DFT results

- InPPd₅ (P4/mmm, #123), neutral point defect Pᵢ, 28-atom cell, chemical potentials of the pure elements: DFT (PBE) formation enthalpy 2.09 eV
- Pb₄S₃Se (R3̄m, #166), neutral point defect Se_S (site 1 of 2), 32-atom cell, chemical potentials of the pure elements: r2SCAN meta-GGA (remark: doubtful: it includes the strain energy of another functional's geometry) formation enthalpy 0.10 eV
- silica (P1, #1), neutral point defect Hᵢ, Si-rich case, periodic cell with 24 atoms: SCAN (remark: doubtful: it includes the strain energy of another functional's geometry) formation enthalpy 2.26 eV
- B₂NP (Cm, #8), neutral point defect Nᵢ, 36-atom cell, chemical potentials of the pure elements: DFT (PBE) (remark: doubtful: it includes the strain energy of another functional's geometry) formation enthalpy 3.09 eV
- CdMgSe₂ (P3m1, #156), neutral point defect Hᵢ, 36-atom cell, chemical potentials of the pure elements: r²SCAN+D3(BJ)-ATM (remark: doubtful: it includes the strain energy of another functional's geometry) formation enthalpy 2.18 eV
- GeN₈Si₄Sn (Pm, #6), neutral point defect Vac_N (site 1 of 8), 28-atom cell, chemical potentials of the pure elements: DFT (PBE) formation enthalpy 1.89 eV
- Ge₃N₈Si₂Sn (Pm, #6), neutral point defect Vac_N (site 4 of 8), 28-atom cell, chemical potentials of the pure elements: r2SCAN meta-GGA formation enthalpy 4.24 eV
- InGa6As2Sb5 (R3m), neutral As-on-Sb antisite (site 2 of 5), 42-atom cell, from the pure elements: PET-MAD-S 1.6 (machine-learned potential) formation enthalpy -0.31 eV
- AsGa₃P₂ (I4̄m2, #119), neutral point defect Vac_P, 30-atom cell, chemical potentials of the pure elements: DFT (PBE) (remark: doubtful: it includes the strain energy of another functional's geometry) formation enthalpy 3.04 eV
- Cd2HgTe3 (I-4m2), neutral Te vacancy (next to 2 Cd and 2 Hg), 30-atom cell, from the pure elements: PET-OMAD-S (machine-learned potential) formation enthalpy 1.79 eV
- Mg₅O₆Zn (Cmmm, #65), neutral point defect Vac_Mg (site 3 of 3), 24-atom cell, chemical potentials of the pure elements: SevenNet-l3i5 (machine-learned potential) formation enthalpy 7.38 eV
- GaIn₃N₄ (R3m, #160), neutral point defect Liᵢ, 32-atom cell, chemical potentials of the pure elements: PBEsol+D3 (remark: doubtful: it includes the strain energy of another functional's geometry) formation enthalpy -0.24 eV
- O₁₆Si₃Sn₉ (C222, #21), neutral point defect Hᵢ, 28-atom cell, chemical potentials of the pure elements: r²SCAN+rVV10 (remark: doubtful: it includes the strain energy of another functional's geometry) formation enthalpy 1.36 eV
- C₂SiTa (P3m1, #156), neutral point defect Hᵢ, 36-atom cell, chemical potentials of the pure elements: MACE-MPA-0 (machine-learned potential) formation enthalpy 0.41 eV
- NNbTa (P31m, #157), neutral point defect Vac_Ta, 27-atom cell, chemical potentials of the pure elements: r2SCAN meta-GGA formation enthalpy 2.81 eV
- BiSSc₃Se₂Te₃, neutral point defect Vac_Se (next to 2 Bi and 4 Sc) in a sheet, 20-atom cell, chemical potentials of the pure elements: SevenNet-0 (machine-learned potential) formation enthalpy 2.10 eV
- C₂NbTi (P4/mmm, #123), neutral point defect Oᵢ, 32-atom cell, chemical potentials of the pure elements: DFT (PBEsol) formation enthalpy 1.65 eV
- HfTiMo2Si4 (Pm), neutral Hf-on-Ti antisite, 32-atom cell, from the pure elements: SevenNet-0 (machine-learned potential) formation enthalpy 0.42 eV
- beta-Y2Si2O7 (C2/m), neutral Si vacancy, 33-atom cell, from the pure elements: SevenNet-l3i5+D3(BJ) (machine-learned potential) formation enthalpy 15.66 eV
- Mg₂SeTe (Pmn2₁, #31), neutral point defect Vac_Mg (next to 1 Se and 3 Te), 32-atom cell, chemical potentials of the pure elements: r2SCAN meta-GGA formation enthalpy 4.37 eV
- Hf₂Si₄TiZr (Pm, #6), neutral point defect Vac_Si (site 1 of 4), 32-atom cell, chemical potentials of the pure elements: DFT (PBEsol) formation enthalpy 2.98 eV
- GaIn₂LuO₆ (R3, #146), neutral point defect Vac_Ga, 40-atom cell, chemical potentials of the pure elements: r2SCAN meta-GGA formation enthalpy 10.46 eV
- Ge₄InLa₄Sn (P4/m, #83), neutral point defect Sn_Ge, 30-atom cell, chemical potentials of the pure elements: PBE+D3(BJ) (remark: doubtful: it includes the strain energy of another functional's geometry) formation enthalpy 0.23 eV
- rock-salt tin selenide, neutral point defect Se_Sn, Se-rich case, periodic cell with 32 atoms: LAK (remark: doubtful: it includes the strain energy of another functional's geometry) formation enthalpy 1.27 eV